Calculated properties

a-SiO2 surface at a coverage of 4.1 OH/nm², band of the O-H stretch of hydrogen-bonded OH bonded to Si (the higher in wavenumber of 2 such; one mode per cell) at the reacting site before the step O-H* + Si(nPr)(OMe)3 → O-Si(OMe)3* + C3H8, cell area 1.5 nm² by rev-vdW-DF2 (remark: not checked against measurements; one small patch, and a learned potential made the glass) → per-cell infrared absorption intensity for light polarized normal to the surface 11 km/mol